Calculated properties

compound, space group, case, theory, remark, result
monoclinic Nb2Ti3C5, "C2/m, #12", -, DFT (r2SCAN), -, density of states within about 0.2 eV of the Fermi level 0.270 states/eV per atom
tetragonal Hf3Te2, "I4/mmm, #139", "isolated sheet, number of layers: 3", rVV10, -, density of states within about 0.2 eV of the Fermi level 0.544 states/eV per atom
orthorhombic TaNb11, "Immm, #71", "(001) slab, d_slab = 14.8 Å", hybrid DFT (HSE06), -, density of states within about 0.2 eV of the Fermi level 0.765 states/eV per atom
B2 VRu, "Pm-3m, #221", "(110) slab, d_slab = 16.8 Å", DFT (PBEsol), -, density of states within about 0.2 eV of the Fermi level 1.389 states/eV per atom
tetragonal CaZnGa3, "I4mm, #107", "(100) slab, d_slab = 6.2 Å", r2SCAN+SOC, -, density of states within about 0.2 eV of the Fermi level 0.394 states/eV per atom
hexagonal PtAu3, "P-6m2, #187", "(11-20) slab, d_slab = 8.4 Å", DFT (PBEsol), doubtful, density of states within about 0.2 eV of the Fermi level 0.440 states/eV per atom
Sc2AlSi2, P4/mbm, -, r2SCAN+rVV10, -, density of states within about 0.2 eV of the Fermi level 0.301 states/eV per atom
tetragonal LaPt2SnP, "P4/nmm, #129", "(110) slab, d_slab = 8.9 Å", DFT (PBEsol), -, density of states within about 0.2 eV of the Fermi level 0.602 states/eV per atom
Pt8Ge, I4/mmm, "(100) surface, 4.1 Å film", DFT (PBEsol), -, density of states within about 0.2 eV of the Fermi level 2.055 states/eV per atom
monoclinic Zr2CoGe, "P2_1/m, #11", "(001) slab, d_slab = 13.7 Å", vdW-DF-cx, -, density of states within about 0.2 eV of the Fermi level 0.910 states/eV per atom
tetragonal HfZr2Ag, "P4/mmm, #123", "(110) slab, d_slab = 6.7 Å", DFT (PBEsol), -, density of states within about 0.2 eV of the Fermi level 1.556 states/eV per atom
Ag4Al3, Cm, "(010) surface, 4.4 Å film", DFT (PBEsol), -, density of states within about 0.2 eV of the Fermi level 0.443 states/eV per atom
trigonal Ir2In3, "P-3m1, #164", "(0001) slab, d_slab = 11.0 Å", v2-sregTM, -, density of states within about 0.2 eV of the Fermi level 0.555 states/eV per atom
Mo2Zn, P-3m1, "(10-10) surface, 19.1 Å film", MS1, -, density of states within about 0.2 eV of the Fermi level 0.596 states/eV per atom
orthorhombic HfTiNi2Si2, "Pmn2_1, #31", "(100) slab, d_slab = 5.5 Å", DFT (r2SCAN), -, density of states within about 0.2 eV of the Fermi level 0.889 states/eV per atom
Co2Ge, -, "(100) film, about 7 Å thick", DFT (PBEsol), -, density of states within about 0.2 eV of the Fermi level 1.273 states/eV per atom; spin polarisation near the Fermi level -60.52 %; largest spin moment on one atom 1.391 μB
orthorhombic SnSi3C2Ge2, "Fmm2, #42", "(110) slab, d_slab = 7.4 Å", DFT-LDA, -, density of states within about 0.2 eV of the Fermi level 0.211 states/eV per atom
orthorhombic Ca2PtP, "Amm2, #38", "(010) slab, d_slab = 6.4 Å", DFT (PBEsol), -, density of states within about 0.2 eV of the Fermi level 0.680 states/eV per atom
V3AsN, Cmcm, "(110) surface, 11.7 Å film", hybrid DFT (HSE06), "doubtful: the cells may differ in a second way, such as a distortion that only some of them made, so their differences needn't come from the stated change", density of states within about 0.2 eV of the Fermi level 0.377 states/eV per atom
CoGa2Al6, Immm, "(100) surface, 8.2 Å film", DFT-LDA, doubtful, density of states within about 0.2 eV of the Fermi level 0.397 states/eV per atom
tetragonal Y4NbN5, "I4, #79", -, HSE12s+SOC, -, density of states within about 0.2 eV of the Fermi level 0.243 states/eV per atom
NiSn, P6/mmm, "(10-10) surface, 10.6 Å film", hybrid DFT (HSE06), -, density of states within about 0.2 eV of the Fermi level 0.448 states/eV per atom
Mn6FeCo5, Immm, "(001) surface, 17.8 Å film", vdW-DF-C09, -, density of states within about 0.2 eV of the Fermi level 1.043 states/eV per atom; spin polarisation near the Fermi level 54.58 %; largest spin moment on one atom 3.202 μB
UCoSn, P-62m, -, DFT-LDA, -, density of states within about 0.2 eV of the Fermi level 1.866 states/eV per atom; spin polarisation near the Fermi level 74.24 %; largest spin moment on one atom 1.688 μB